compound & space group & system & method & result \\
\hline
Sn2Si4C5Ge & Pm & +2.4% uniaxial deformation along [100], cell otherwise fixed & r2SCAN & D(E) averaged from about 0.4 eV below to about 0.4 eV above EF 0.090 states/eV per atom; elastic strain energy 5.933 meV per atom; stress along the uniaxial loading direction (positive for tension) 6.042 GPa \\
HfWSiGe & Pmmm & - & PBE & vt (polycrystal) 2.456 km/s; Debye characteristic temperature from elastic data 320.6 K \\